DFT results

When CoRhO3 (R-3) is calculated with HSE06 hybrid DFT, the bulk modulus in HSE06 is 271 GPa, the shear modulus in HSE06 is 153 GPa and the Young's modulus in HSE06 is 387 GPa. When PaON (P4/nmm) is calculated with HSE06 hybrid DFT, the bulk modulus in HSE06 is 261 GPa, the shear modulus in HSE06 is 107 GPa and the Young's modulus in HSE06 is 282 GPa.